Computed values

At the SevenNet-0 (machine-learned potential) level, GaAl2N3 (Cc) shows a formation energy of -1.14 eV per atom.